Computed values

TM predicts that the (11-20) surface of Ca2MgIn6 in P-3m1 (9.6 Å film) has a work function of 3.91 eV. PBEsol gives GaAl2As2Sb in Imm2 (remark: doubtful) a mean electronic relative permittivity of 11.98 and a long-wavelength refractive index (mean over directions) of 3.461. HSE03+SOC gives the hcp elemental tin (0001) surface in P6₃/mmc (10.6 Å film) a density of states within about 0.2 eV of the Fermi level of 0.601 states/eV per atom. r²SCAN+D3(BJ)-ATM gives Hf substituting for Zr in Sc3ZrSn2 in P-4m2 (1 in 4) a substitution energy of 0.30 eV. r2SCAN gives tetragonal Ag₃PdBa₂Sb₄ in P-4m2 a lattice constant a of 4.863 Å and a lattice constant c of 11.27 Å. HSE06 gives orthorhombic Ti₄SiN₂ in Cmcm a calculated band gap of 0.00 eV. HSE06 predicts that the orthorhombic Pb₄Se₃Te (100) surface in Imm2 (15.5 Å film) has a calculated smallest direct gap of 0.758 eV. PBEsol predicts that triclinic Al₇In₄GeP₁₂ in P1 (middle pair) (remark: doubtful: the reference from which the result counts may be unsound) has an interaction energy of the pair (negative for attraction) of -0.165 eV.